Crystal & Space group & Theory & Total magnetic moment per atom [μ_B/atom] \\
\hline
manganese molybdenum nitride (Mn4MoN5) & P63/mmc, no. 194 & DFT-r2SCAN & 0.00 \\